First-principles data

Crystal & Symmetry & Case & Functional & Remark & Result \\
\hline
Si_Al at the 180° (10-10) domain wall in wurtzite AlN & - & inversion domain boundary of zigzag IDB* type, charge state +1, wall area per defect 185 Å², wall advancing as a flat plane & r2SCAN on r2SCAN+rVV10 geometries & not checked against measurements; uncorrected for its images' field, which can attract the wall & migration barrier for the domain-wall step through the defect, easier direction 6.066 eV; domain-wall step barrier through the defect, harder direction 6.202 eV; ΔE_barrier for the DW to pass the defect, overall, easier direction 6.113 eV; overall barrier to wall passage through the defect, higher-barrier direction 6.202 eV \\
wz-Al0.75Sc0.25N:Ca,Hf with 2.08% Ca and 2.08% Hf as percentages of all cation sites & - & 0 GPa, Al34Sc12HfCaN48 quasirandom supercell, single configuration, one polar domain & r2SCAN+rVV10 & - & frozen-ion piezoelectric stress coefficient e33 -0.50 C m⁻²; piezoelectric tensor component e33, internal-displacement contribution 2.73 C m⁻²; clamped-ion elastic stiffness C33 379 GPa \\
substitutional Co on Si sites at the Σ11 (113)[1-10] symmetric tilt grain boundary of fluorite-type CoSi2 & - & antisite coverage of 1 atom per 0.94 nm² & r2SCAN meta-GGA & not checked against measurements; the host has moments that may be an artifact; the fracture surfaces are metastable & change in interfacial cohesion per antisite atom from the Rice-Wang thermodynamic model (negative = embrittling), antisite atom relaxed to its most stable site on either fracture surface -0.46 eV; change in work of separation normalized by interface area, antisite atom at its most stable site on either fracture surface -0.08 J m-2; free-surface segregation energy in CoSi2, antisite at its most stable site on either fracture surface, referenced to a bulk substitutional site (negative if bound) -1.36 eV \\
arsenic–barium neutral-atom pair in isolation & - & zero of energy at infinitely separated atoms, lowest electronic state obtained & scalar-relativistic LDA & not checked against measurements & energy relative to the separated atoms at R = 0.3 Å 10682.9 eV; energy relative to the separated atoms at R = 0.35 Å 7255.8 eV; energy relative to the separated atoms at R = 0.4 Å 5016.6 eV; energy relative to the separated atoms at R = 0.45 Å 3530.0 eV; energy relative to the separated atoms at R = 0.5 Å 2572.1 eV; energy relative to the separated atoms at R = 0.6 Å 1465.0 eV \\
surface dissociation step Si2(ad) → 2 Si(ad) on iridium(111) & - & - & harmonic transition-state theory on RPBE//rev-vdW-DF2 & an earlier saddle may be higher; a reactant or product has no intact minimum & common logarithm of the rate constant of the back reaction in s⁻¹ per site, at 300 °C and unit coverages 10.0 \\
Rh (rhodium) & Fm-3m, no. 225 & freestanding (100) thin film (t = 1.14 nm), thickness: 6 atomic layers, top-side adsorbate: ordered O at 6.9 atoms/nm², temperature: 300 K, transport direction: [011], partitioning: atomic-sphere projection & r2SCAN meta-GGA & - & G_ads/G_total (ballistic, adsorbed O) 1.6 %; fraction of the ballistic conductance carried by layer 1 from the top 15.9 %; fraction of the ballistic conductance carried by layer 2 from the top 18.3 %; fraction of the ballistic conductance carried by layer 3 from the top 16.2 %; fraction of the ballistic conductance carried by layer 4 from the top 13.8 %; fraction of the ballistic conductance carried by layer 5 from the top 16.8 % \\
dried a-SiO2 with strained, exposed Si atoms and 1.4 free OH groups per nm² & - & C atom (in C3H7O; bonded to H, O and 2 C) of reacted iPrOH (split into C3H7O (on Si) and H (on O)), 0.69 nm⁻² coverage & r2SCAN ΔSCF on r2SCAN+rVV10 geometries & its lab check passed, but had no case like this; one small patch, and a learned potential made the glass; the surface is metastable, as it has a lower form; other products may be lower & C 1s core ionization energy (relative to the vacuum level of the surface with no adsorbate, calibrated using one experimental peak) 292.55 eV \\
an isolated pair of neutral C and Sc atoms & - & lowest electronic state found, spin-unrestricted & scalar-relativistic CCSD(T) & unlike r2SCAN's & number of unpaired electrons (nα − nβ) at r = 0.15 Å 3; number of unpaired electrons (nα − nβ) at r = 0.2 Å 1 \\
amorphous In-Zn oxide (In:Zn = 2:1) & - & In atom (bonded to 4 O; to 5 O without the defect; 2.40 Å from the defect) at an O vacancy (charge 0; the missing O was bonded to 2 In and 2 Zn; nearest metals In at 1.7 Å, Zn at 2.2 Å, In at 2.4 Å, Zn at 2.6 Å and Zn at 3.3 Å) & HSE06 on r2SCAN geometries & such values missed their lab check, which had only other elements; a learned potential made the glass & ¹¹⁵In nuclear quadrupole coupling constant (C_Q) 271 MHz \\
amorphous In2O3 (a-In2O3) & - & O atom (bonded to 4 In; 3.53 Å from the defect) at interstitial H (charge -1; as H on metal; nearest metals In at 1.9 Å, In at 2.0 Å, In at 2.9 Å, In at 3.0 Å and In at 3.2 Å) & LAK on r2SCAN geometries & such values missed their lab check; a learned potential made the glass; usually not the lowest form at this charge; the sign means little, as η is near 1 & ¹⁷O NMR quadrupolar coupling parameter C_Q -1.48 MHz \\
clean Ru(0001) & - & reaction HfCl4 → HfCl3* + Cl* at a full inhibitor layer of trimethylamine (bound by NMe3 → C3H8N* + ½ H2; 3.2 per nm²), 1.57 nm² supercell & optB88-vdW//r2SCAN+rVV10 & not checked against measurements; the inhibitors move aside, over an unknown barrier; the top may be a constrained point on the way into the layer & ETS relative to the separated reactants -0.45 eV; inhibitor-induced shift in transition-state energy (inhibited minus uninhibited surface, each at its best site) 1.80 eV \\
Pt(MeCp)(CH3) adsorbed on Si-terminated PtSi(011) (axes b < a < c) & - & - & rev-vdW-DF2 & - & q_Bader(ads) -0.75 e; work function change upon adsorption at one adsorbate per 1.58 nm² -0.62 eV; highest harmonic wavenumber of the adsorbate 3114 cm^-1 \\